First-principles data

6-layer MoS2 stacked AbA BcB CaC BcB CaC AbA from bottom to top (stacking sequence read from the bottom up, capital letters denote anions) was studied in rev-vdW-DF2 with spin-orbit coupling (remark: not checked against measurements), where its atom-averaged electrostatic potential of layer 2 minus that of layer 1 (counting from the bottom) equals -53.0 mV, its atom-averaged electrostatic potential of layer 3 minus that of layer 2 (counting from the bottom) equals -61.5 mV, its atom-averaged electrostatic potential of layer 4 minus that of layer 3 (counting from the bottom) equals 60.4 mV, its atom-averaged electrostatic potential of layer 5 minus that of layer 4 (counting from the bottom) equals -62.2 mV and its atom-averaged electrostatic potential of layer 6 minus that of layer 5 (counting from the bottom) equals -71.5 mV.
Within r2SCAN+rVV10, a 5-layer stack of InSe in AbbA CaaC BccB CaaC AbbA stacking (stacking sequence read from the bottom up, capital letters denote anions) (remark: not checked against measurements) is found to have an atom-averaged electrostatic potential of layer 2 minus that of layer 1 (counting from the bottom) of 15.4 mV, an electron transfer into layer 2 from the underlying layer 1 of -0.42 ×10¹² cm⁻², an atom-averaged electrostatic potential of layer 3 minus that of layer 2 (counting from the bottom) of 2.9 mV, an electron transfer into layer 3 from the underlying layer 2 of -0.34 ×10¹² cm⁻², an atom-averaged electrostatic potential of layer 4 minus that of layer 3 (counting from the bottom) of -2.9 mV and an electron transfer into layer 4 from the underlying layer 3 of 0.34 ×10¹² cm⁻².
6-layer WSe2 in AbA BcB AbA CaC AbA BcB stacking (stacking sequence read from the bottom up, capital letters denote anions) was studied in rev-vdW-DF2 with spin-orbit coupling (remark: not checked against measurements), where its atom-averaged electrostatic potential of layer 2 minus that of layer 1 (counting from the bottom) equals -40.4 mV, its atom-averaged electrostatic potential of layer 3 minus that of layer 2 (counting from the bottom) equals 51.1 mV, its atom-averaged electrostatic potential of layer 4 minus that of layer 3 (counting from the bottom) equals 51.6 mV, its atom-averaged electrostatic potential of layer 5 minus that of layer 4 (counting from the bottom) equals -51.8 mV and its atom-averaged electrostatic potential of layer 6 minus that of layer 5 (counting from the bottom) equals -61.5 mV.